Compound  System  Theory  Remark  Result
Si–N scission reaction between F⁻ and a water-solvated silicon nitride cluster (SiF3-N(SiH3)2)  associative pathway, 4 additional explicit waters, etchant concentration 1 mol/L  r2SCAN-D4/SMD//B3LYP-D4  this method missed its lab check  Gibbs energy of the reactant complex relative to the separated reactants (25 °C) 30.1 kJ/mol; Gibbs energy of the first intermediate relative to the separated reactants (adduct, 25 °C) -33.7 kJ/mol; Gibbs energy of the second transition state relative to the separated reactants (Si-O forms, 25 °C) -9.4 kJ/mol; Gibbs energy of the second intermediate relative to the separated reactants (adduct, 25 °C) -23.9 kJ/mol; Gibbs energy of the third transition state relative to the separated reactants (3 H transfers, 25 °C) 5.3 kJ/mol; Gibbs energy of the third intermediate relative to the separated reactants (adduct, 25 °C) -37.8 kJ/mol
the aqueous oxidation of the Ge-Ge bond of GeH2(GeH3)-GeH3 (a cluster model of germanium) by H2O2  1 further explicit water, etchant at 1 mol/L, one-step oxidation  LC-ωPBE-D3(BJ)/SMD//B3LYP-D4  this method missed its lab check  Gibbs energy of the reactant complex relative to the separated reactants (25 °C) 29.2 kJ/mol; Gibbs energy of the transition state relative to the separated reactants (2 Ge-O bonds form, Ge-Ge breaks and O-O breaks, 25 °C) 204.9 kJ/mol; Gibbs energy of the product complex relative to the separated reactants (25 °C) -326.6 kJ/mol
breaking of the silicon-silicon bond in SiH(SiH3)F-SiH3 (a molecular model of silicon) by the NH2O⁻ ion in water  associative pathway, 3 additional explicit waters, etchant concentration 1 mol/L  LC-ωPBE-D3(BJ)/SMD//B3LYP-D4  this method missed its lab check  Gibbs energy of the reactant complex relative to the separated reactants (25 °C) 22.3 kJ/mol; Gibbs energy of the first intermediate relative to the separated reactants (adduct, 25 °C) -36.0 kJ/mol; Gibbs energy of the second intermediate relative to the separated reactants (with the bond broken and a new group on the center, 25 °C) 21.6 kJ/mol; Gibbs energy of the third transition state relative to the separated reactants (Si-O forms, 25 °C) 37.5 kJ/mol; Gibbs energy of the third intermediate relative to the separated reactants (with the bond broken and a new group on the center, 25 °C) 31.2 kJ/mol; Gibbs energy of the product complex relative to the separated reactants (25 °C) -123.2 kJ/mol
the aqueous cleavage of the Si-N bond of SiF3-NHSi(NH2)3 (a cluster model of silicon nitride) by OH⁻  3 further explicit waters, etchant at 1 mol/L, associative path  ωB97M-V/SMD//B3LYP-D4  this method missed its lab check  Gibbs energy of the reactant complex relative to the separated reactants (25 °C) 19.3 kJ/mol; Gibbs energy of the first transition state relative to the separated reactants (Si-O forms and H transfer, 25 °C) 32.9 kJ/mol; Gibbs energy of the first intermediate relative to the separated reactants (adduct, 25 °C) -67.4 kJ/mol; Gibbs energy of the second transition state relative to the separated reactants (H transfer, 25 °C) -3.8 kJ/mol; Gibbs energy of the second intermediate relative to the separated reactants (adduct, 25 °C) -14.3 kJ/mol; Gibbs energy of the third intermediate relative to the separated reactants (adduct, 25 °C) -30.9 kJ/mol
aqueous Si–Si bond cleavage in SiHF2-SiH3 (a cluster model of silicon) by H2O with the assistance of H3PO4  associative pathway, 3 additional explicit waters, etchant concentration 1 mol/L  r2SCAN-D4/SMD//B3LYP-D4  this method missed its lab check  Gibbs energy of the reactant complex relative to the separated reactants (25 °C) 14.3 kJ/mol; Gibbs energy of the first transition state relative to the separated reactants (Si-O forms and H transfer, 25 °C) 35.9 kJ/mol; Gibbs energy of the intermediate relative to the separated reactants (adduct, 25 °C) 24.7 kJ/mol; Gibbs energy of the second transition state relative to the separated reactants (Si-Si breaks and H transfer, 25 °C) 88.9 kJ/mol; Gibbs energy of the product complex relative to the separated reactants (25 °C) -100.5 kJ/mol
cleavage of the Nb–O bond by aqueous F⁻ in the NbO(OH)2-ONbO(OH)2 cluster model of Nb2O5  3 additional explicit H₂O, etchant at 1 mol L⁻¹, path starting with binding of the new group at the metal center  ωB97M-V/C-PCM//B3LYP-D4  this method missed its lab check; includes the metal's uptake of water; the metal may hold too few waters; forms with a further bridge, which can be much lower, were left out  Gibbs energy of the reactant complex relative to the separated reactants (25 °C) -59.6 kJ/mol; Gibbs energy of the first transition state relative to the separated reactants (Nb-F forms, 25 °C) -49.6 kJ/mol; Gibbs energy of the intermediate relative to the separated reactants (with the bond whole and a new group other than water on the metal, 25 °C) -104.8 kJ/mol; Gibbs energy of the product complex relative to the separated reactants (25 °C) -65.5 kJ/mol
aqueous cleavage of the Si-O bond of Si(CH3)2-O in the ring Si(CH3)2O(SiH2O)3 (a cluster model of a low-k organosilicate) by water  extra explicit H2O: 3, medium: pure water, mechanism: direct with no adduct  r2SCAN-D4/SMD//B3LYP-D4  this method missed its lab check  Gibbs energy of the reactant complex relative to the separated reactants (25 °C) 22.3 kJ/mol; Gibbs energy of the transition state relative to the separated reactants (Si-O forms, Si-O breaks and 4 H transfers, 25 °C) 118.0 kJ/mol; Gibbs energy of the product complex relative to the separated reactants (25 °C) 25.6 kJ/mol
aqueous Y(OH)F(H2O)-OY(OH)2(H2O) + H2O2 reaction (Y–O cleaved, etchant O–O bond preserved, Y2O3 cluster model)  3 additional explicit H₂O, etchant at 1 mol L⁻¹, path starting with binding of the new group at the metal center  r2SCAN-D4/SMD//B3LYP-D4  this method missed its lab check; includes the metal's uptake of water; the metal may hold too few waters; forms with a further bridge, which can be much lower, were left out  Gibbs energy of the reactant complex relative to the separated reactants (25 °C) -91.2 kJ/mol; Gibbs energy of the first transition state relative to the separated reactants (Y-O forms and H transfer, 25 °C) -74.9 kJ/mol; Gibbs energy of the intermediate relative to the separated reactants (with the bond whole and a new group other than water on the metal, 25 °C) -110.2 kJ/mol; Gibbs energy of the second transition state relative to the separated reactants (Y-O breaks, 25 °C) -76.7 kJ/mol; Gibbs energy of the product complex relative to the separated reactants (25 °C) -91.5 kJ/mol
H3PO4-mediated aqueous Si-O bond scission in Si(OH)3-OSi(CH3)3, modelling a silylated oxide or a low-k film  associative pathway, 3 additional explicit waters, etchant concentration 1 mol/L  ωB97M-V/C-PCM//B3LYP-D4  this method missed its lab check  Gibbs energy of the reactant complex relative to the separated reactants (25 °C) 15.7 kJ/mol; Gibbs energy of the first intermediate relative to the separated reactants (adduct, 25 °C) 57.2 kJ/mol; Gibbs energy of the second transition state relative to the separated reactants (H transfer, 25 °C) 72.2 kJ/mol; Gibbs energy of the second intermediate relative to the separated reactants (adduct, 25 °C) 55.6 kJ/mol; Gibbs energy of the third transition state relative to the separated reactants (H transfer, 25 °C) 77.5 kJ/mol; Gibbs energy of the third intermediate relative to the separated reactants (adduct, 25 °C) 78.9 kJ/mol
aqueous H3PO4 plus H3O⁺ cleavage of the Si-O bond at Si(OH)2-O in the strained SiO2 ring model Si(OH)2O(SiH2O)  explicit solvation by 3 extra waters, 1 molar etchant in preassociated form, associative channel  ωB97M-V/SMD//B3LYP-D4  this method missed its lab check  Gibbs energy of the reactant complex relative to the separated reactants (25 °C) 27.5 kJ/mol; Gibbs energy of the first transition state relative to the separated reactants (Si-O forms, 25 °C) 33.1 kJ/mol; Gibbs energy of the intermediate relative to the separated reactants (adduct, 25 °C) 9.3 kJ/mol; Gibbs energy of the second transition state relative to the separated reactants (Si-O breaks and H transfer, 25 °C) 11.1 kJ/mol; Gibbs energy of the product complex relative to the separated reactants (25 °C) -68.5 kJ/mol
the aqueous cleavage of the Al-N bond of AlCl2(H2O)-NHAl(OH)2(H2O) (a cluster model of AlN) by H2O2 (keeping its O-O bond)  3 further explicit waters, etchant at 1 mol/L, a path on which the metal first binds the new group  LC-ωPBE-D3(BJ)/SMD//B3LYP-D4  this method missed its lab check; includes the metal's uptake of water; the metal may hold too few waters; forms with a further bridge, which can be much lower, were left out  Gibbs energy of the reactant complex relative to the separated reactants (25 °C) -17.5 kJ/mol; Gibbs energy of the first transition state relative to the separated reactants (Al-O forms and H transfer, 25 °C) 19.8 kJ/mol; Gibbs energy of the intermediate relative to the separated reactants (with the bond whole and a new group other than water on the metal, 25 °C) 5.4 kJ/mol; Gibbs energy of the second transition state relative to the separated reactants (Al-N breaks, 25 °C) 67.2 kJ/mol; Gibbs energy of the product complex relative to the separated reactants (25 °C) -46.7 kJ/mol
water attack on cluster-modeled SiO2 (SiF3-OSiH3) with Si-O bond rupture in aqueous solution  no added explicit waters, c(etchant) = 1 mol dm⁻³, via an associative pathway  ωB97M-V/C-PCM//B3LYP-D4  this method missed its lab check  Gibbs energy of the reactant complex relative to the separated reactants (25 °C) 10.3 kJ/mol; Gibbs energy of the first transition state relative to the separated reactants (Si-O forms, 25 °C) 23.2 kJ/mol; Gibbs energy of the first intermediate relative to the separated reactants (adduct, 25 °C) 22.5 kJ/mol; Gibbs energy of the second transition state relative to the separated reactants (H transfer, 25 °C) 112.8 kJ/mol; Gibbs energy of the second intermediate relative to the separated reactants (adduct, 25 °C) 37.8 kJ/mol; Gibbs energy of the third transition state relative to the separated reactants (Si-O breaks, 25 °C) 39.8 kJ/mol
acidic In–N hydrolysis (cluster: InCl2(H2O)-NHIn(OH)2(H2O), model for: InN, etchant: aq. H3O⁺)  3 more waters included explicitly, 1 mol dm⁻³ etchant, proceeds by hydrolysis  PBE0-D3(BJ)/SMD//B3LYP-D4  this method missed its lab check; includes the metal's uptake of water; the metal may hold too few waters; forms with a further bridge, which can be much lower, were left out  Gibbs energy of the reactant complex relative to the separated reactants (25 °C) -37.7 kJ/mol; Gibbs energy of the transition state relative to the separated reactants (In-N breaks and H transfer, 25 °C) 27.8 kJ/mol; Gibbs energy of the product complex relative to the separated reactants (25 °C) -53.1 kJ/mol
aqueous-phase scission of the gallium–oxygen bond in GaCl2(H2O)-OGa(OH)2(H2O) (a molecular model for Ga2O3) by HCl  via initial addition of the incoming ligand to the metal, 1 M etchant as a preformed complex, 3 added explicit waters  r2SCAN-D4/SMD//B3LYP-D4  this method missed its lab check; includes the metal's uptake of water; the metal may hold too few waters; forms with a further bridge, which can be much lower, were left out  Gibbs energy of the reactant complex relative to the separated reactants (25 °C) -37.4 kJ/mol; Gibbs energy of the first transition state relative to the separated reactants (Ga-Cl forms, 25 °C) -5.3 kJ/mol; Gibbs energy of the intermediate relative to the separated reactants (with the bond whole and a new group other than water on the metal, 25 °C) -34.5 kJ/mol; Gibbs energy of the second transition state relative to the separated reactants (Ga-O breaks, 25 °C) -2.3 kJ/mol; Gibbs energy of the product complex relative to the separated reactants (25 °C) -24.0 kJ/mol
the aqueous cleavage of the Si-O bond of Si(OSiH3)(OH)2-OSiH3 (a cluster model of SiO2) by acid hydrolysis with H3O⁺  6 further explicit waters, etchant at 1 mol/L, associative path  r2SCAN-D4/SMD//B3LYP-D4  this method missed its lab check; probably too high, as the hydronium must stay beside the bond  Gibbs energy of the reactant complex relative to the separated reactants (25 °C) 11.1 kJ/mol; Gibbs energy of the first intermediate relative to the separated reactants (adduct, 25 °C) 67.3 kJ/mol; Gibbs energy of the second transition state relative to the separated reactants (H transfer, 25 °C) 73.9 kJ/mol; Gibbs energy of the second intermediate relative to the separated reactants (adduct, 25 °C) 75.9 kJ/mol; Gibbs energy of the product complex relative to the separated reactants (25 °C) 30.0 kJ/mol
reaction of the OH⁻ anion with GeH2(SiH3)–SiH3 (model compound for SiGe) that cleaves the Ge–Si linkage in water  6 additional explicit water molecules, 1 M etchant, direct pathway without adduct formation  ωB97M-V/SMD//B3LYP-D4  this method missed its lab check  Gibbs energy of the reactant complex relative to the separated reactants (25 °C) 31.5 kJ/mol; Gibbs energy of the intermediate relative to the separated reactants (with the bond broken and a new group on the center, 25 °C) 104.6 kJ/mol; Gibbs energy of the second transition state relative to the separated reactants (H transfer, 25 °C) 121.0 kJ/mol; Gibbs energy of the product complex relative to the separated reactants (25 °C) 19.3 kJ/mol